Calculated properties

Compound; Symmetry; System; experiment; Theory; Remark; Result
FrRb2Br3 (francium rubidium bromide); P-3m1; -; -; r²SCAN; -; directionally averaged hole effective mass (harmonic mean) 1.722 m₀
LiLaGe2; Pnma; (001) surface, 21.5 Å film; -; mBEEF; -; D(E) averaged from about 0.2 eV below to about 0.2 eV above EF 0.223 states/eV per atom
Y3FeAg intermetallic; -; (010)-oriented slab, ~8 Å thick, indexed on the ordered crystal's axes, outermost Ag replaced by Cu; -; HSE06; doubtful; vacuum work function 2.89 eV
IrCo7Ni2; C2/m; (100) surface, 12.5 Å film; -; r²SCAN; -; vacuum work function 4.44 eV
Hf2Si (dihafnium silicide); I4/mcm; Ta dopant on a Hf site, 1/16 substitution; -; r²SCAN+SOC; doubtful: it includes the strain energy of another functional's geometry; substitution energy 0.24 eV
TaAu2Cu intermetallic; P4/mmm; -; -; EAM (force field); doubtful: it relaxed to a cell whose proportions differ from the given one's by over 8%; compression modulus 123 GPa
LuGaO3; R-3c; -; LuGaO3 (phase not stated): density = 8.8 g/cm³; PBEsol; -; "mass density 9.045 g/cm^3; ⟨dNN⟩ 2.003 Å; unit-cell edge length a 5.402 Å; c-axis length 12.76 Å; avg. distance from Lu to its 3 NNs 2.157 Å"
SrBiO2Cl; P21/m; (010) facet, 4.2 Å slab; -; HSE06; -; IP 6.57 eV
Pt3PdS8 (platinum palladium sulfide); R-3m; -; -; PET-MAD-S 1.6+D3(BJ) (machine-learned potential); -; volume 18.9 Å³/atom
Mg3La4Ag; P4/mmm; neutral La interstitial, 32-atom cell; -; HSE06; -; D(E) averaged from about 0.4 eV below to about 0.4 eV above EF 0.737 states/eV per atom
Ga3AlAs2Sb2; Cm; -; -; r²SCAN; -; volume 26.0 Å³/atom
Ti8Al2C3N3; P-3m1; O dopant on a N site (site 2 of 2), 16.7% O doping; -; r²SCAN; -; D(E) averaged from about 0.4 eV below to about 0.4 eV above EF 0.359 states/eV per atom
Y3Al4Ge2; P31m; -; -; PBEsol; -; D(E) averaged from about 0.4 eV below to about 0.4 eV above EF 0.408 states/eV per atom
Pb6TeSe3Br4; P1; -; -; HSE06; doubtful: it includes the strain energy of another functional's geometry; mixing enthalpy with respect to C2/m Pb3Te2Br2 and C2/m Pb3Se2Br2 4.417 meV/atom
Ca3Mg2Ag; P4/mmm; -; -; LDA; doubtful: it includes the strain energy of another functional's geometry; ΔHf -0.15 eV/atom
SrAgAl2Si; Imm2; (100) surface, 8.4 Å film; -; r²SCAN; -; surface energy γ 1.03 J/m²
HfNb7C6Si2; P3m1; P dopant on a C site (site 2 of 6), 4.17% P doping; -; MGGAC; -; D(E) averaged from about 0.4 eV below to about 0.4 eV above EF 0.385 states/eV per atom
Cs3H2Br; P-3m1; neutral native H interstitial, 24-atom supercell, referenced to the pure elements; -; PBEsol; -; E_form 0.81 eV
Sc2TiAs3 (scandium titanium arsenide); I4/mmm; -; -; r²SCAN+rVV10; -; D(E) averaged from about 0.2 eV below to about 0.2 eV above EF 0.420 states/eV per atom
In2Ga2STe5; Cm; neutral native Ga interstitial, 30-atom supercell, referenced to the pure elements; -; HSE06; doubtful: it includes the strain energy of another functional's geometry; E_form 1.24 eV
cubic BAs; F-43m; Bi substituting for As, 1 in 27; -; PBEsol; -; substitution energy 2.45 eV
Ba2SrCaS4 (barium strontium calcium sulfide); Cmmm; -; -; GAM; -; volume 30.3 Å³/atom
Nb3CN2; P21; As dopant on a N site (site 1 of 2), 1/8 substitution; -; r²SCAN; -; substitution energy 4.79 eV
La3InGe; Fmmm; -; -; MACE-MPA-0 (machine-learned potential); -; "isotropic shear modulus μ (Hill approximation) 25.23 GPa; VRH Young's modulus 64.36 GPa; ν_VRH 0.275; longitudinal acoustic velocity (polycrystalline average) 3.476 km s⁻¹; polycrystalline transverse sound velocity 1.936 km s⁻¹; Debye temperature from elastic constants 207.0 K"
4H-Ag; P63/mmc; (11-20) surface, 4.3 Å film; Ag (Fm-3m): work function = 4.64 eV; HSE03; -; vacuum work function 4.19 eV
Fr2Pd3Te4; Fmmm; (110) surface, 8.9 Å film; -; MS0; doubtful: it includes the strain energy of another functional's geometry; surface energy γ 0.57 J/m²
Ba5SrTiO8 (barium strontium titanium oxide); Immm; -; -; HSE06; -; electron effective mass 0.64 m₀
ZnP2 (zinc diphosphide); Pna21; (010) facet, 7.6 Å slab; -; PBEsol; -; surface energy γ 1.15 J/m²
Ag2CuSnS4; I-4; neutral O interstitial, 32-atom cell; -; r²SCAN; -; D(E) averaged from about 0.4 eV below to about 0.4 eV above EF 0.539 states/eV per atom
K5AuI4 (potassium gold iodide); I4/mmm; neutral Li in an interstitial position, supercell of 30 atoms; -; r²SCAN; -; greatest distance moved by any host atom 0.435 Å
In2AlSb3; Pmmn; neutral Al interstitial, 24-atom cell; -; PBEsol; -; greatest distance moved by any host atom 0.632 Å
Sr3Ga2P4; C2/c; In substituting for Ga, 1 in 8; -; PET-OMat-S (machine-learned potential); -; substitution energy 0.39 eV